Simulation summary

According to r2SCAN+rVV10, a substitutional phosphorus impurity at the sulfur site (next to 1 Co and 3 Cr) in GaCoCr$_4$S$_8$ (F$\bar{4}$3m, cubic) (1 out of 32) (remark: doubtful: it includes the strain energy of another functional's geometry) has a substitution energy E$_{sub}$ of 0.88 eV.
According to rVV10, a substitutional gallium impurity at the titanium site in ordered Zr$_{0.5}$Ti$_{0.5}$Se$_2$ (P2/m, monoclinic) (1 out of 4) has a substitution energy E$_{sub}$ of 2.85 eV.